Computed values

NEVPT2 gives ecandrewsite (ZnTiO$_{3}$) a Ni²⁺ ³T_2 absorption band energy of 0.97 eV, a ³T1(F) crystal-field transition energy of divalent nickel of 1.65 eV and a Ni(II) ³T1(P) d–d band energy of 3.27 eV.

NEVPT2 predicts that MgCrO4 (R-3c) has a Ni²⁺ ³T_2 absorption band energy of 1.13 eV, a ³T1(F) crystal-field transition energy of divalent nickel of 1.90 eV and a Ni(II) ³T1(P) d–d band energy of 3.49 eV.